Simulation summary

Sn3S2Se4 (space group P-3m1) by B3LYP → computed max. energy gap near EF 1.656 eV, computed HOMO-LUMO energy gap ΔEHL 1.656 eV
stannite Cu2ZnSnS4, Au substitutional on Cu (Au_Cu), site fraction 1/10 by HSE → computed max. energy gap near EF 1.247 eV, computed HOMO-LUMO energy gap ΔEHL 1.247 eV